Q: What does scalar-relativistic CCSD(T) give for the isolated neutral Li–Xe diatomic system (collision: head-on, energy: CM frame, electronic state: lowest found) (remark: not checked against measurements)?
A: The minimum approach distance at an energy of 1000 eV is 0.3427 Å and the minimum approach distance at an energy of 3000 eV is 0.208 Å.

Q: What does r²SCAN give for a free-standing wire, 0.66 nm across and running along [110], of cubic aluminum (Al) (No. 225) (6 atoms per period) (remark: not checked against measurements)?
A: The E − E_bulk per atom at 0 K is 0.688 eV/atom and the energy relative to bulk, normalised to the nominal surface area (T = 0 K) is 1.14 J/m^2.

Task: estimate the B2GP-PLYP-D3(BJ)//ωB97X-D3(BJ) result for the gas-phase dissociative electron attachment e⁻ + InMe(OEt) → In(OEt) + CH3⁻ (remark: not checked against measurements).
Answer: thermodynamic threshold energy at 0 K 0.58 eV

Task: estimate the optB88-vdW//rev-vdW-DF2 result for the reaction of adsorbed cyclo[CCCH(O)CHCHCH] with adsorbed O to adsorbed cyclo[CCCCH(O)CHCH] and OH on Mo(321) (remark: not checked against measurements).
Answer: reaction energy for separately adsorbed reactants and products 0.85 eV

Q: What does spin-polarized r²SCAN+rVV10 on geometries relaxed without spin give for the short-circuited VN(111)/Pca2_1-ZrO₂(001)/VN(111) heterostructure with each electrode terminated by its V plane (8-cation-layer film, NaCl-type VN coherently strained to it, single domain, atomically abrupt interfaces, cubic fluorite as the polarization reference) (remark: the same calculation in HSE06 missed its lab check; the electrode is strained by up to 5.0%)?
A: The electron barrier Φ_e at the interface with negative bound polarization charge is 1.15 eV, the Schottky barrier for electrons Φ_Bn (P toward the contact) is 1.38 eV, the hole injection barrier at the electrode from which the polarization points away is 3.27 eV and the p-type Schottky barrier with polarisation pointing towards the interface is 3.04 eV.

Task: estimate the RPBE//r²SCAN+rVV10 result for the etch step (*Si)2(*SiCl)SiCl + Br2(g) → (*Si)2SiBrCl + *SiBrCl (Br2 breaking the Si-Si dimer bond) on Si(100)-2×1 with the dangling bond of every dimer atom saturated by one Cl (computational cell spanning 1.18 nm² in the surface plane) (remark: not checked against measurements).
Answer: ΔE_ads prior to reaction (< 0 when bound) 0.13 eV

Task: estimate the HSE06 result for a Ga–N defect pair (Ga_Si–N_O) in alpha-quartz silicon dioxide (charge 0, spin 1, about C1 symmetry, nucleus: N with 1 Si at 1.77 Å and 1 Ga at 2.00 Å, part of the defect and with the most spin).
Answer: ¹⁴N principal hyperfine coupling constant (smallest in magnitude) -19.8 MHz, principal component of A(¹⁴N) with the second-largest magnitude 45.7 MHz, largest-magnitude principal value of the ¹⁴N hyperfine tensor 47.3 MHz and core spin-polarisation contribution to the ¹⁴N Fermi contact term -43.7 MHz

Task: estimate the PBE0-D3(BJ)//ωB97X-D3(BJ) result for the gas-phase dissociation Ru(NH2)2 → Ru(NH2) + NH2 (remark: not checked against measurements; a ground state's spin is unsure).
Answer: BDE(0 K) 3.11 eV

Q: What does RPBE on r²SCAN+rVV10 geometries give for a short-circuited metal-insulator-metal stack (metal: Ta(111), insulator: wurtzite Al₀.₆₇Sc₀.₃₃N(0001)) (8 cation planes thick, ordered alloy with zigzag chains of the rarer cation, bcc Ta strained to fit the film, single domain) (remark: not checked against measurements; the electrode is strained by up to 5.3%; an electrode reconstructed; an interface reacted)?
A: The electric field across the film thickness (negative when opposing the polarisation) is -2.6 MV/cm.

Q: What does r²SCAN give for amorphous indium zinc oxide (In:Zn = 2:1 in atomic ratio) with interstitial hydrogen (model 6 (168 atoms/cell), Fermi level at E_C, reservoir ½H₂) (remark: a learned potential made the glass; the activation energy is too high, to judge by measurements)?
A: The formation energy of the most stable site plus percolation barrier for migration, charge +1 is -0.32 eV.

Task: estimate the r²SCAN + T-matrix and Boltzmann transport result for a Ge substitutional on C (Ge_C) in 4H-silicon carbide (No. 186) (polytype 4H, h-type C site, defect charge +1, unpaired electrons: 1, carrier scattering omitted, 1E20 defects/cm3, temperature 300 K, relaxation-time approx.) (remark: this method missed its lab check on dopants that give free carriers; the defect's scattering is probably a little low; leaves out scattering by the defect's spin or reorientation; rough, as its electronic state depends on the k-points).
Answer: frequency below which phonons carry 50% of the heat 2.4 THz and phonon mean free path Λ corresponding to a normalized cumulative thermal conductivity of 50% 1700 nm

Q: What does r²SCAN+rVV10 give for the reaction O-H* + HfCl4 → O-HfCl3* + HCl (first ligand exchange) on GaN(0001), with OH on three in four of the top Ga atoms and H2O on the rest (cell cross-section 1.05 nm² parallel to the surface) (remark: not checked against measurements; other bonds change too; the polar slab has an unscreened field)?
A: The adsorption energy of the reactant before it reacts (negative values mean binding) is -2.25 eV, the energy of the separated products relative to the separated reactants is -1.44 eV, the E(adsorbed products) − E(separated reactants), before desorption is -1.75 eV and the E_des of the gaseous product is 0.31 eV.